{"formula": "orthorhombic CaHfO3", "xc": "first-order quasi-harmonic phonons in HSE06 (with r²SCAN's k-mesh correction)", "highest linear CTE in any direction at 300 K from HSE06 [ppm/°C]": 12.3}